DFT results

formula, space group, case, method, remark, result, measured
Au3 Nb1 S3 Te1, R3m, -, PBEsol, -, volume 25.8 Å³ per atom, -
Hf1 Os4 Pt1, F-43m, -, HSE06, -, energy of formation 0.19 eV per atom, -
Ba1 P1 Sb1, Cmmm, under an applied pressure of 4.5 GPa, HSE06, -, calculated band gap 0.00 eV, -
Fr2 H6 Pd1, Fm-3m, -, HSE06, -, calculated band gap 4.40 eV, -
Cu1 Nb2 Rh1, C2/m, -, PET-OMat-S (machine-learned potential), -, bulk modulus 190 GPa, -
Cu1 Ge1 Rh2, Fm-3m, -, PBEsol, -, "density of states within about 0.2 eV of the Fermi level 0.390 states/eV per atom; mean Fermi velocity 5.175 10⁵ m/s; Drude plasma energy (mean over directions) 5.242 eV; resistivity times mean free path, ρλ (mean over directions) 12.20 10⁻¹⁶ Ω m²", -
Ba2 O6 Ta1 Ti1, P4/mmm, -, r2SCAN, -, energy of formation -3.36 eV per atom, -
Mo3 Ti1, Fm-3m, -, r2SCAN, -, density 8.959 g/cm³; mean distance to the nearest neighbour 2.724 Å; lattice constant a 6.290 Å; shortest distance from Mo to another atom 2.724 Å, -
Mo1 Zr5, C2/m, ε_biax = +1.2% in the (001) plane, PET-OMat-S (machine-learned potential), without LO-TO splitting, top optical phonon 179 cm⁻¹, -
Sc2SbTe, P4/mmm, -, r2SCAN, -, resistivity at 300 K 26.6 μΩ cm, -
B3 BeS, -, ε_biax = -1.5% in the (001) plane, PBEsol on HSE06 bands + SOC, -, "electron mobility at 300 K (mean over directions) 624.2 cm²/(V s); electron mobility at 300 K (in the strained plane, on average) 539.0 cm²/(V s); electron mobility at 300 K (normal to the strained plane) 794.5 cm²/(V s); hole mobility at 300 K (mean over directions) 202.6 cm²/(V s); hole mobility at 300 K (in the strained plane, on average) 199.5 cm²/(V s); hole mobility at 300 K (normal to the strained plane) 208.8 cm²/(V s)", -
Cs1 Cu1 Se2 Zn1, Cmme, -, PBEsol, -, mean electron mass 0.38 electron masses, -
IrPt2Cu, Pmmm, -, vdW-DF-cx, -, density of states within about 0.2 eV of the Fermi level 1.116 states/eV per atom; mean Fermi velocity 2.792 10⁵ m/s, -
Bi2 S1 Sb2 Se1 Te4, Cm, -1% uniaxial strain parallel to [001], LDA, -, calculated band gap 0.48 eV, -
NiAlSb, F-43m, -, HSE06, without LO-TO splitting, top optical phonon 239 cm⁻¹, -
Cd3 Hg4 Se2 Te5, R3m, -, PBEsol, without LO-TO splitting, top optical phonon 178 cm⁻¹, -
Ag2 Mg1 Te2, P-3m1, -, PBEsol, without LO-TO splitting, top optical phonon 198 cm⁻¹, -
α-SnS, Pnma, ε_biax = -1.5% in the (001) plane, HSE06, -, calculated smallest direct gap 1.618 eV, "unstrained SnS (orthorhombic, Pnma): smallest direct gap = 1.3 eV"
Au2 Sb1 Sn1, R-3m, ε_biax = -0.75% in the (11-20) plane, HSE06, -, volume 23.0 Å³ per atom, -
Ba4 Se1 Te3, Cmmm, ε_biax = -1.6% in the (001) plane, r2SCAN, -, lowest optical phonon at the zone centre (negative if imaginary) 41.99 cm⁻¹; mean electronic relative permittivity 5.265; long-wavelength refractive index (mean over directions) 2.295, -
Ag2 Ba1 Ge1 S1 Se3, P1, +2% uniaxial strain parallel to [100], CAM-B3LYP, -, calculated band gap 3.78 eV, -
C1 N2 Ru2 Ti1, P-3m1, -, PET-OMAD-S (machine-learned potential), -, volume 9.6 Å³ per atom, -
Au1 Cl6 Cs1, R-3, -, PET-MAD-S 1.6 (machine-learned potential), without LO-TO splitting, top optical phonon 336 cm⁻¹, -
Mn3 Nb2 Sc1, P4/mmm, under an applied pressure of 2 GPa, LDA, doubtful: the result may owe much to the strain of another method's geometry, density of states within about 0.2 eV of the Fermi level 0.951 states/eV per atom; spin polarisation near the Fermi level -43.41 %; largest spin moment on one atom 0.871 μB, -